Simulation summary

r2SCAN+rVV10 run on CdDy2Te4 [No. 227] finished: formation energy = -1.32 eV per atom
HSE06 hybrid DFT run on BaCdOS [Cmcm] finished: formation energy = -1.69 eV per atom
r2SCAN meta-GGA run on Na2K [No. 164] finished: formation energy = 0.03 eV per atom [experimental value: Na2K (C14, P63/mmc): formation enthalpy = -3.13 kJ/mol, or -0.0108 eV/atom]
r2SCAN+D4 run on SiSeS [No. 14] finished: formation energy = -0.63 eV per atom